* CuAuSn, slab cut parallel to the (001) plane, thickness ≈ 13 Å, indexed as {001} in the underlying tetragonal cell: GGA-PBE DOS within ~0.2 eV of EF 0.408 states/eV per atom